DFT results

compound & symmetry & case & functional & remark & result \\
\hline
polar orthorhombic HfO2 & Pca2_1 & Va_Hf & r²SCAN with HSE06 band edges & - & emission bandwidth at room temperature for electron capture by a center of charge -3 0.78 eV \\
cubic perovskite KMnF3 & Pm-3m & (110) surface, ending in half a plane of F over KMnF, from the bulk band edges & r²SCAN+U & - & EA 1.94 eV \\
Pt3Ge (platinum germanide) & I4/mcm & (101) surface plane, top layer Pt, then PtGe & DFT-r2SCAN & - & displacement of surface platinum atoms away from the middle of the slab -0.16 Å \\
TaNb2Mn3 & P4/mmm & (100) surface, ending in half a plane of Mn over TaNb2 & DFT-r2SCAN & - & directionally averaged tensile surface stress 2.8 N/m \\
Sr2SnO4 & Cmce & interstitial O, in the growth that favours it most & r²SCAN with HSE06 band edges & further charges may be stable & defect formation energy of the +2 charge state for EF at the valence band edge 0.71 eV; defect formation energy of the +1 charge state for EF at the valence band edge 0.70 eV; defect formation energy of the 0 charge state for EF at the valence band edge 1.72 eV; defect formation energy of the -1 charge state for EF at the valence band edge 4.70 eV; defect formation energy of the -2 charge state for EF at the valence band edge 7.54 eV \\
GaGeS & R-3m & - & r²SCAN+rVV10 & - & exfoliation energy normalised by in-plane area 16.1 meV/Å²; energy of exfoliation 33 meV atom⁻¹; ionization potential of the 2D sheet 4.94 eV; monolayer electron affinity χ 4.37 eV; vertical distance between the top and bottom atoms of a layer 7.70 Å \\
Cd4BeTe5 (cadmium beryllium telluride) & I-4 & (110) surface plane, top layer a half layer of Te, then Cd, from the bulk band edges & r²SCAN+rVV10 & - & ionization energy 5.87 eV \\
Y3Au2Al intermetallic & P4/mmm & (103) surface plane, top layer Y3Au2Al, then Y3Au2Al & DFT-r2SCAN & - & WF 3.48 eV \\